r2SCAN gives Zn substituting for Cu in ScTiCu4GaAl (P4/mmm) (1 in 16) a DOS within ~0.4 eV of EF of 0.296 states/eV per atom.

WC predicts that Os4Ga (I4/m) has a DOS within ~0.4 eV of EF of 0.956 states/eV per atom.

r2SCAN+rVV10 predicts that a neutral Al vacancy (site 2 of 5) in Mo2CoAl9 (P1) (36-atom cell, from the pure elements) has an E_form of 1.99 eV.

PET-OMat-S+D3(BJ) (machine-learned potential) predicts that a two-dimensional (2D) nanosheet of ZrBrCl (#11) (1 layer) has a cleaving energy of 0.32 J/m².

PBEsol predicts that Rb2TeSe2 (#36) has a computed band gap Eg of 0.67 eV.

r2SCAN predicts that Cd2SSe (I-42d) has a cell volume per atom of 27.1 Å³/atom.

r2SCAN predicts that a neutral Pt-on-Y antisite in Y2Pt9Ag (P4/mmm) (24-atom cell) has an average outward displacement of the defect's nearest neighbors of -0.051 Å and a largest host-atom relaxation distance of 0.104 Å.

PBEsol gives Sc3Zn4Si2 (#189) a C33 of 186.1 GPa, a C44 of 97.94 GPa, a Poisson's ratio νH in the Hill approximation of 0.202, an aggregate compressional wave velocity VP of 6.330 km s⁻¹, a S-wave velocity of the polycrystalline material of 3.870 km s⁻¹ and a Debye temperature ΘD from the average sound velocity of 504.4 K.

r2SCAN gives a slab model of the (111) surface of Ir6Al2B (about 9 Å thick (on the ordered crystal's own axes), with In for the outermost Al) a workfunction of 5.06 eV.

HSE03 predicts that Ce2In (#194) has a computed band gap Eg of 0.00 eV.

HSE06 gives the MgSbSe2Br(110) surface (#12) (11.3 Å film) a surface energy per unit area of 0.23 J/m².

r2SCAN+SOC predicts that Ta substituting for Ca (next to 6 Ge) in CaInGe (P63/mmc) (1 in 12) has a DOS within ~0.4 eV of EF of 0.285 states/eV per atom.

rev-vdW-DF2 gives Sb6Se6Te2S (#8) an enthalpy of formation of -0.25 eV/atom.

rev-vdW-DF2 predicts that Au2Zn2In (P4/mbm) has a DOS within ~0.2 eV of EF of 0.287 states/eV per atom.

HSE06 predicts that the (10-11) surface of ilmenite-type ZnTiO3 (R-3) (16.7 Å film) has an ionization potential (IP) of 7.74 eV.

r2SCAN gives W_{Sc} in hexagonal delafossite ScCuO2 (1 in 8) a unit-cell edge length a of 3.220 Å, a c-axis length of 11.43 Å, an average nearest-neighbor distance at the 6-coordinate dopant site of 2.133 Å and a change in average atomic volume of -0.019 %.

r2SCAN+SOC gives Au_{Mg} in MgRh4Zn2In (#123) (1 in 4) a DOS within ~0.4 eV of EF of 0.500 states/eV per atom.

PBEsol gives the SrScAgSSe2(110) surface (#63) (11.5 Å film) a surface energy per unit area of 0.65 J/m².

HSE06 predicts that neutral V_{As} (site 3 of 3) in InAl6P4As3 (#160) (42-atom cell) (remark: doubtful) has a total magnetic moment per cell of 0.500 μB and a maximum local spin moment of 0.035 μB.

EV93 gives the MgAgBi(001) surface (#129) (20.6 Å film) (remark: doubtful) a workfunction of 3.25 eV.

PBEsol predicts that the (100) surface of SrRh2Zn2 (I4/mmm) (4.3 Å film) has a workfunction of 3.42 eV.

PBEsol gives Al2InSi3C3N3 (#157) an aggregate compressional wave velocity VP of 9.436 km s⁻¹, a S-wave velocity of the polycrystalline material of 5.568 km s⁻¹ and a Debye temperature ΘD from the average sound velocity of 824.1 K.

r2SCAN predicts that Re_{Ta} in L12 TaCo3 (#221) (1 in 8) has a DOS within ~0.4 eV of EF of 0.799 states/eV per atom.

HISS gives the (001) surface of Zn2WO4 (C2/c) (4.3 Å film) (remark: doubtful: the cells may differ in a second way, such as a distortion that only some of them made, so their differences needn't come from the stated change) a computed band gap Eg of 1.91 eV.

vdW-DF3-opt2 predicts that Nb2MoSi (P42/mmc) (remark: doubtful: it includes the strain energy of another functional's geometry) has an enthalpy of formation of -0.40 eV/atom.

r2SCAN+SOC predicts that B_{N} in Y4CNSe2 (#10) (1 in 4) (remark: doubtful: it includes the strain energy of another functional's geometry) has a substitution energy of 2.92 eV.

HSE06+D3(BJ) gives SnPtSe4 (#164) a computed energy of the lowest unoccupied state relative to the highest occupied state of 0.000 eV.

HISS gives the (110) surface of Rh2NiAl (Fm-3m) (6.2 Å film) a magnetic moment per atom of 0.52 μ_B/atom.

PBEsol predicts that In5Al2SiSb6 (#1) (middle pair) (remark: doubtful: the reference from which the result counts may be unsound) has a pair interaction energy (negative = attractive) of 0.162 eV.

r2SCAN+SOC gives the (100) surface of YPd2Si2 (I4/mmm) (10.2 Å film) a surface energy per unit area of 1.68 J/m².

r2SCAN predicts that Ti2MoFe (#123) has a bulk modulus of 190 GPa.

PBEsol gives the (11-20) surface of MnCoGe (P63/mmc) (4.0 Å film) a mean NN distance of 2.447 Å, a distance between the top and bottom atomic planes of the slab of 2.445 Å and a closest atom–atom distance of 2.437 Å.